DFT results

1. Sc4HfAl2(0001) surface (R-3m), 21.8 Å film: LDA density of states within about 0.2 eV of the Fermi level 1.288 states/eV per atom
2. Pd8SbP2(100) surface (C2/m), 10.6 Å film: r²SCAN+SOC (remark: doubtful) density of states within about 0.2 eV of the Fermi level 0.371 states/eV per atom
3. PdNiCu2(11-20) surface (R-3m), 5.2 Å film: HSE06 density of states within about 0.2 eV of the Fermi level 0.210 states/eV per atom, spin polarisation near the Fermi level 12.59 %, largest spin moment on one atom 1.099 μB
4. SrMnSb2 (P4/nmm), (100) surface, 6.5 Å film: BLYP (remark: not the ground state) density of states within about 0.2 eV of the Fermi level 0.609 states/eV per atom, spin polarisation near the Fermi level -12.28 %, largest spin moment on one atom 2.547 μB
5. Ir(311) surface, 10.4 Å film: v2-sregTM density of states within about 0.2 eV of the Fermi level 1.138 states/eV per atom
6. Bi3Te4 (R-3m): rVV10 (remark: doubtful) density of states within about 0.2 eV of the Fermi level 0.512 states/eV per atom
7. SrZrPd2(110) surface (P4/mmm), 7.2 Å film: PBEsol (remark: doubtful) density of states within about 0.2 eV of the Fermi level 0.664 states/eV per atom
8. TaNiAl2 (P4/mmm): TASK density of states within about 0.2 eV of the Fermi level 0.415 states/eV per atom, mean Fermi velocity 4.793 10⁵ m/s
9. PtGaGe(110) surface (F-43m), 4.2 Å film: r²SCAN+SOC density of states within about 0.2 eV of the Fermi level 0.357 states/eV per atom
10. Co4Ni (Immm): HSE12s (remark: doubtful: the cells may be in different spin or electronic states, so their differences needn't come from the stated change) density of states within about 0.2 eV of the Fermi level 0.244 states/eV per atom, spin polarisation near the Fermi level -25.74 %, largest spin moment on one atom 2.245 μB
11. Ta2NbCo9(0001) surface (R-3m), 18.5 Å film: PBEsol density of states within about 0.2 eV of the Fermi level 0.956 states/eV per atom, spin polarisation near the Fermi level -19.89 %, largest spin moment on one atom 1.057 μB
12. MgYPt2, thin film exposing the (110) face, about 7 Å thick, with Cd for the outermost Mg: rev-vdW-DF2 density of states within about 0.2 eV of the Fermi level 0.270 states/eV per atom